Simulation summary

According to r2SCAN on r2SCAN+rVV10 geometries, a surface O atom (bonded to H and Si, and to Zr of the adsorbate; level with the adsorbate-free surface's top heavy atom) beside the adsorbed product of the step O-Zr(NMe2)3* + NH3 → O-Zr(NH2)(NMe2)2* + HNMe2 (earlier: Zr(NMe2)4 binds at O-H and loses NMe2 as HNMe2) on α-cristobalite SiO2(101) with 4.9 Q³ silanols/nm² (adsorbed at an areal density of 0.61/nm²) (remark: the product may have lower forms) has a ground-state Bader charge of O of -1.48 e and a final-state Bader charge of O, including the core-hole charge of -0.91 e.